Relaxed structures from a DFT study of C on O's site in Al2O3 (R-3c)

They can include metastable forms, forms that only their symmetry keeps from distorting, and reference structures, such as a clean host or a free molecule. Many lattices were held, and may come from another functional. Learned potentials proposed many of the starting structures, and made any amorphous part.

A supercell with the defect (76 Al, 1 C and 113 O atoms, charge +4), relaxed in r2SCAN:
190
Lattice="4.7596 10.9917 -4.3321 7.1393 -9.6178 -4.3321 -11.8989 -1.374 -4.3321" pbc="T T T"
Al 0.001 0.004 -11.088
Al 0.002 -2.735 -10.602
Al -2.379 1.366 -10.582
Al 2.38 1.364 -10.596
O -3.111 -5.385 -9.755
O -0.923 -4.112 -9.766
O 1.456 0.002 -9.76
O -0.734 1.268 -9.757
O -3.128 2.881 -9.784
O 1.643 2.856 -9.757
O -0.918 4.119 -9.753
O -3.098 -2.858 -9.742
O 1.643 -2.864 -9.732
O -0.725 -1.266 -9.748
O 4.033 -1.265 -9.739
O -3.302 0.001 -9.742
O 6.216 0.01 -9.734
O 4.031 1.263 -9.748
O -3.045 5.387 -9.722
Al -0.005 -5.493 -9.048
Al -4.755 -5.509 -8.918
Al -2.377 -1.365 -8.923
Al 2.388 -1.36 -8.926
Al 7.135 -1.37 -8.893
Al -4.756 2.733 -8.906
Al -0.01 2.746 -8.913
Al 4.737 2.738 -8.912
Al -2.353 6.889 -8.868
Al 0.002 0.029 -8.453
Al -4.773 -8.25 -8.435
Al -2.405 -4.124 -8.448
Al 2.381 -4.119 -8.43
Al -4.752 -0.01 -8.414
Al 4.764 0.005 -8.419
Al 9.517 0.005 -8.411
Al -2.363 4.123 -8.402
Al 2.354 4.086 -8.439
Al -4.749 8.262 -8.391
O -3.845 -9.614 -7.59
O -1.651 -8.357 -7.595
O -6.446 -8.344 -7.607
O -4.063 -6.762 -7.587
O 0.784 -6.779 -7.602
O -6.24 -5.489 -7.579
O -1.499 -5.539 -7.637
O -4.036 -4.242 -7.577
O 0.699 -4.25 -7.553
O 5.471 -4.242 -7.589
O -6.4 -2.628 -7.559
O 7.863 -2.632 -7.578
O -3.82 -1.392 -7.578
O 5.68 -1.364 -7.574
O 10.445 -1.381 -7.601
O 0.957 -1.33 -7.599
O -6.402 -0.114 -7.578
O -1.636 -0.133 -7.587
O 3.121 -0.1 -7.574
O 7.872 -0.112 -7.575
O -4.023 1.485 -7.591
O 0.729 1.495 -7.591
O 5.5 1.504 -7.59
O 10.247 1.491 -7.587
O -6.207 2.748 -7.586
O -1.462 2.743 -7.59
O 8.064 2.729 -7.567
O 3.308 2.753 -7.586
O -4.035 4.015 -7.604
O 0.722 4.017 -7.585
O 5.473 4.032 -7.562
O -6.405 5.607 -7.59
O -1.651 5.612 -7.562
O 3.093 5.575 -7.562
O -3.845 6.867 -7.585
O -6.408 8.126 -7.594
O -1.656 8.138 -7.568
O -4.027 9.736 -7.574
O 3.238 -5.492 -7.524
O -1.626 -2.691 -7.543
O 3.091 -2.638 -7.55
O 0.91 6.88 -7.544
Al 2.463 -6.993 -6.853
Al 0.056 -2.663 -6.883
Al -2.444 -6.917 -6.761
Al 4.778 -2.737 -6.76
Al 9.51 -2.744 -6.752
Al -7.138 1.363 -6.752
Al -2.375 1.364 -6.763
Al -7.106 -6.875 -6.726
Al -4.748 -2.755 -6.728
Al 2.371 1.389 -6.745
Al 7.141 1.351 -6.721
Al -4.752 5.496 -6.741
Al -0.013 5.487 -6.717
Al -2.384 9.621 -6.73
Al 4.638 5.347 -6.593
Al -0.108 -5.659 -6.523
Al 2.368 -9.642 -6.254
Al -4.767 -5.489 -6.258
Al 4.769 -5.496 -6.278
Al -2.394 -1.38 -6.277
Al 7.149 -1.371 -6.252
Al 2.423 -1.32 -6.271
Al -9.532 2.737 -6.254
Al -4.748 2.734 -6.267
Al 0.005 2.76 -6.273
Al -7.13 -1.372 -6.244
Al 4.762 2.687 -6.241
Al -2.377 6.869 -6.235
Al 2.351 6.879 -6.2
Al 7.257 6.867 -6.096
O -0.929 -6.891 -5.457
O -0.713 -1.508 -5.455
O 6.193 5.521 -5.467
O 4.045 6.748 -5.465
O 6.375 8.313 -5.474
O 4.017 -9.705 -5.419
O 6.38 -8.121 -5.426
O 1.64 -8.02 -5.423
O 3.729 -6.789 -5.392
O -3.106 -5.608 -5.412
O 6.396 -5.608 -5.422
O -5.473 -4.007 -5.397
O 4.079 -4.001 -5.435
O -8.067 -2.759 -5.405
O -3.273 -2.765 -5.403
O 1.43 -2.744 -5.366
O 6.228 -2.744 -5.412
O -10.251 -1.493 -5.402
O -5.477 -1.494 -5.408
O 4.031 -1.498 -5.384
O -7.865 0.104 -5.411
O -3.094 0.102 -5.432
O 1.65 0.113 -5.415
O 6.412 0.109 -5.407
O -10.455 1.371 -5.416
O -5.673 1.366 -5.415
O -0.925 1.389 -5.434
O 3.832 1.356 -5.41
O -7.862 2.624 -5.433
O -3.115 2.637 -5.41
O 1.649 2.631 -5.42
O 6.41 2.636 -5.418
O -5.482 4.232 -5.428
O -0.725 4.23 -5.415
O 4.023 4.179 -5.366
O -3.31 5.49 -5.401
O 1.461 5.492 -5.404
O -0.728 6.759 -5.401
O 1.652 8.371 -5.411
O 3.833 9.621 -5.431
O -0.702 -4.268 -5.284
O 1.198 -5.281 -5.112
Al 4.75 -8.24 -4.569
Al 2.585 -3.955 -4.567
Al -9.526 0.005 -4.575
Al -4.745 -0.015 -4.592
Al 4.766 0.01 -4.558
Al 0.021 0.1 -4.586
Al -2.367 4.119 -4.595
Al 2.352 4.104 -4.551
Al 4.751 8.249 -4.574
C 0.31 -4.552 -4.456
Al -2.519 -4.147 -4.485
Al -4.783 -2.729 -4.074
Al 4.846 -2.702 -4.086
Al -0.086 -2.46 -4.072
Al -7.141 1.336 -4.116
Al -2.36 1.36 -4.127
Al 2.394 1.379 -4.082
Al -0.005 5.502 -4.081
Al 2.391 -6.933 -3.987
Al 4.755 5.492 -4.024
O 2.975 -5.299 -3.267
O -1.635 -2.868 -3.268
O -1.437 -0.02 -3.28
O -3.989 1.201 -3.272
O 0.726 1.277 -3.251
O 3.062 -2.863 -3.217
O -4.026 -1.274 -3.244
O 0.762 -1.215 -3.221
O -6.203 0.007 -3.233
O 3.309 0.001 -3.239
O -1.683 2.854 -3.244
O 3.102 2.857 -3.24
O 0.913 4.124 -3.247
O 3.105 5.387 -3.248
Al -2.393 -1.353 -2.391
Al 2.398 -1.337 -2.365
Al -0.009 2.76 -2.411
Al -0.005 0.024 -1.905
